Q: What does LAK on r2SCAN geometries give for an O atom (bonded to 3 In and 1 Ga at 1.86 to 2.31 Å) in a-InGaZnO4 obtained at a quenching rate of 3 K ps⁻¹ (pristine structure from quench run 1) (remark: such values missed their lab check; a learned potential made the glass)?
A: The ¹⁷O quadrupole coupling constant (C_Q) is -1.75 MHz.